orthorhombic Cs2MnTe2 (space group Ibam) was studied in HSE, where its computed band gap equals 2.67 eV. Within r²SCAN, a sheet of WMoS4 is found to have a computed band gap of 1.83 eV.